Calculated properties

formula  space group  system  method  remark  result
As1 O1 Y1 Zn1  R-3m  (11-20)-oriented surface, 7.8 Å thick  r²SCAN  -  EA 2.76 eV
Ba-Sr-Pd compound Ba<sub>2</sub>Sr<sub>2</sub>Pd  P4/mmm  neutral interstitial nitrogen, cell size N<sub>atoms</sub> = 30  r²SCAN  -  maximum change in position of a host atom 0.557 Å
zirconium niobium antimonide (ZrNbSb)  Pnma  (1 0 0)-oriented surface, 14.7 Å thick  GGA-PBEsol  -  E<sub>vac</sub> − E<sub>F</sub> 3.17 eV
lanthanum zinc silicide (La<sub>2</sub>ZnSi)  P2<sub>1</sub>/m  (0 1 0)-oriented surface, 4.1 Å thick  GGA-PBEsol  -  density of states N(E) averaged over approximately E<sub>F</sub> ± 0.2 eV 1.178 states/eV per atom
kingstonite (Rh<sub>3</sub>S<sub>4</sub>)  C2/m  neutral missing rhodium atom (site 2 of 4), 42-atom cell, S-rich growth conditions  HSE  doubtful: it includes the strain energy of another functional's geometry  defect formation enthalpy ΔH<sub>f</sub> 2.83 eV
Br6Li2U  P-31c  free-standing 2D crystal, 2 monolayers  HISS  not the ground state; doubtful  computed bandgap energy 4.37 eV
As3 P1 Te6  Cm  -  rVV10  -  average volume per atom 29.4 Å^3/atom
Mg-Pd-Cu compound Mg<sub>2</sub>Pd<sub>3</sub>Cu<sub>3</sub>  Pmmm  neutral antisite copper on the magnesium sublattice, cell size N<sub>atoms</sub> = 32  r²SCAN  -  density of states N(E) averaged over approximately E<sub>F</sub> ± 0.4 eV 0.265 states/eV per atom
manganese aluminum silicide (Mn<sub>2</sub>AlSi)  P4/mmm  antimony incorporated on the silicon sublattice, 1 out of 8  HSE  -  density of states N(E) averaged over approximately E<sub>F</sub> ± 0.4 eV 0.410 states/eV per atom; spin polarization around the Fermi energy -48.01 %; net μ<sub>spin</sub> per cell 45.34 μB; max. atomic spin moment m<sub>s</sub> 3.033 μB
Ir-Sn compound Ir<sub>5</sub>Sn<sub>7</sub>  I4mm  ruthenium incorporated on the iridium sublattice (9-fold site), 1 out of 15  r²SCAN  -  ΔE<sub>sub</sub> 0.36 eV
H1 Li2 P1 S4  P1  -  SG4  -  hole eff. mass (directional harmonic avg.) 1.507 mₑ; Γ-point frequency of the computational cell's topmost phonon branch 2351 cm-1
Bi1 Sb3 Se1 Te5  -  atomically thin sheet  GGA-PBEsol  -  computed largest E<sub>g</sub> near the Fermi energy 0.708 eV; computed ε(lowest unoccupied) − ε(highest occupied) 0.708 eV
Ge1 La1 O1 Rh1  P4/nmm  (1 0 0)-oriented surface, 6.2 Å thick  MACE-MPA-0 (machine-learned potential)  -  surface energy σ 1.22 J m-2
Sn4GeS4Se6  Cm  sheet, 1 layer  DFT-LDA  doubtful: it includes the strain energy of another functional's geometry  heat of formation -0.29 eV per atom
ordered AlP<sub>0.5</sub>Sb<sub>0.5</sub>  R3m  neutral missing aluminum atom (next to 3 P and 1 Sb), vs. pure elements, 72 atoms/cell  vdW-DF3-opt2  doubtful: it includes the strain energy of another functional's geometry  defect formation enthalpy ΔH<sub>f</sub> 2.65 eV
barium molybdenum oxide (BaMoO<sub>4</sub>)  P2<sub>1</sub>/m  (0 0 1)-oriented surface, 22.4 Å thick  r²SCAN  -  surface energy σ 0.32 J m-2
lanthanum nickel bismuth arsenide (LaNi<sub>2</sub>BiAs)  P4/nmm  -  SevenNet-l3i5 (machine-learned potential)  without LO-TO splitting  maximum zone-center phonon frequency (no LO-TO splitting) 230 cm-1
TaW3N4  Pmm2  neutral H interstitial, 32-atom cell  BEEF-vdW  -  density of states N(E) averaged over approximately E<sub>F</sub> ± 0.4 eV 0.417 states/eV per atom
yttrium carbide (Y<sub>2</sub>C)  -  slab cut parallel to the (11-20) plane, about 7 Å thick, with lutetium in place of the outermost yttrium  GGA-PBEsol  -  density of states N(E) averaged over approximately E<sub>F</sub> ± 0.2 eV 0.837 states/eV per atom
Ti-Cr-Zn compound Ti<sub>2</sub>CrZn  P4/mmm  tantalum incorporated on the titanium sublattice, 1 out of 16  OFR2  -  density of states N(E) averaged over approximately E<sub>F</sub> ± 0.4 eV 0.997 states/eV per atom
LaAuZn2Ge  I4mm  (100) surface, 4.2 Å film  r²SCAN  -  density of states N(E) averaged over approximately E<sub>F</sub> ± 0.2 eV 0.707 states/eV per atom
magnesium zirconium tantalum oxide (MgZrTa<sub>2</sub>O<sub>8</sub>)  P2  neutral missing oxygen atom (site 1 of 4), vs. pure elements, 24 atoms/cell  MACE-MPA-0+D3(BJ) (machine-learned potential)  -  defect formation enthalpy ΔH<sub>f</sub> 6.59 eV
Co-Al compound CoAl<sub>3</sub>  P6<sub>3</sub>/mmc  neutral missing cobalt atom, cell size N<sub>atoms</sub> = 32  HSE  -  density of states N(E) averaged over approximately E<sub>F</sub> ± 0.4 eV 0.194 states/eV per atom
AgHgSBr  Pmma  P substituting for S, 1 in 8  HSE  -  computed largest E<sub>g</sub> near the Fermi energy 1.804 eV; computed ε(lowest unoccupied) − ε(highest occupied) 0.000 eV
ordered Mg<sub>0.5</sub>Zn<sub>0.5</sub>Se  Pmn2<sub>1</sub>  (1 0 0)-oriented surface, 8.2 Å thick  HLE17  -  computed bandgap energy 3.25 eV
TaNbSi2P2  P4mm  As substituting for P (next to 4 Nb, 4 P and 1 Ta), 1 in 16  r²SCAN  -  lattice constant a 3.431 Å; cell length c 7.744 Å; mean dopant–neighbour distance over the 9 closest atoms 2.788 Å; lattice volume change on a per-atom basis 0.420 %
ordered BiI<sub>2.5</sub>Br<sub>0.5</sub>  P1  -  PET-OMAD-S+D3(BJ) (machine-learned potential)  -  isotropic shear modulus μ (Hill approximation) 8.03 GPa; aggregate Young's modulus Y (VRH) 20.65 GPa; Γ-point frequency of the computational cell's topmost phonon branch 145.4 cm-1; BiBr<sub>3</sub>–BiI<sub>3</sub> mixing energy (R-3 endmembers as reference) 1.785 meV atom⁻¹; isotropic Poisson ratio (VRH) 0.286
hcp Ag  P63/mmc  Mo substituting for Ag, 1 in 36  r²SCAN  -  lattice constant a 2.909 Å; cell length c 4.748 Å; mean dopant–neighbour distance over the 12 closest atoms 2.917 Å; lattice volume change on a per-atom basis 0.287 %
zirconium titanium germanide (Zr<sub>2</sub>TiGe<sub>2</sub>)  P4/mbm  neutral missing titanium atom, vs. pure elements, 30 atoms/cell  r²SCAN  -  defect formation enthalpy ΔH<sub>f</sub> 2.50 eV
strontium aluminum oxide (Sr<sub>3</sub>Al<sub>2</sub>O<sub>6</sub>)  I4/mmm  (1 0 1)-oriented surface, 11.0 Å thick  HSE  -  ionization potential 5.35 eV
cobalt germanide (Co<sub>2</sub>Ge<sub>3</sub>)  -  slab cut parallel to the (010) plane, about 10 Å thick, with silicon in place of the outermost germanium  GGA-PBEsol  -  E<sub>vac</sub> − E<sub>F</sub> 4.64 eV
Ti-Au-In compound Ti<sub>4</sub>AuIn<sub>3</sub>  P4/mmm  (1 1 0)-oriented surface, 4.2 Å thick  HSE  doubtful: it includes the strain energy of another functional's geometry  surface energy σ 1.44 J m-2